[rev-vdW-DF2] otherwise H-covered Si(001)-2×1, band of the antisymmetric Ge-H stretch of GeH3 bonded to Ge (2 modes per cell) at the reacting site after the step GeH4(g) → GeH3* + H* (at the two atoms of one dimer (bare Ge and bare Ge)), 2.4 nm² cell (remark: the product may have lower forms): mean length of the stretching bonds = 1.541 Å
[rev-vdW-DF2] α-cristobalite SiO2(101) slab bearing 4.9 single silanols (≡Si-OH) per square nanometer of surface, band of the O-H stretch of hydrogen-bonded OH bonded to Si (the lower in wavenumber of 2 such; one mode per cell) at the reacting site after the step O-SiH3* + H2O → O-SiH2(OH)* + H2 (earlier: SiH3(NiPr2) binds at O-H and loses NiPr2 as HNiPr2), 1.6 nm² cell (remark: the product may have lower forms): mean length of the stretching bonds = 0.992 Å
[rev-vdW-DF2] β-Si3N4(0001) with 6.0 NH2 and 6.0 NH per nm², band of the antisymmetric Si-N stretch of N bonded to Hf and two Si (one mode per cell) at the reacting site before the step N-HfCl3* + NH3 → N-HfCl2(NH2)* + HCl (earlier: HfCl4 binds at N-H and loses Cl as HCl), 1.5 nm² cell: mean length of the stretching bonds = 1.714 Å